Simulation summary

clean (100) surface of TiN, reaction Ru(EtCp)2 → C14H17Ru* + H* (by C-H scission, on the surface's metal atoms; Ru(EtCp)2 = bis(ethylcyclopentadienyl)ruthenium) at a full inhibitor layer of phenylphosphonic acid (bound by PhPO3H2 → PC6H6O3* + ½ H2; 4.5 per nm²), supercell area 1.78 nm², p_gas = 10 Pa; transition-state theory on optB88-vdW//r2SCAN+rVV10 (remark: not checked against measurements; from a constrained structure, not a true saddle; its electronic state is in doubt; with estimated vibrations); Arrhenius activation energy referenced to the adsorbed state at 250 °C: 3.59 eV; decadic logarithm of the rate coefficient in s⁻¹ for reaction out of the adsorbed state at 250 °C: -21.1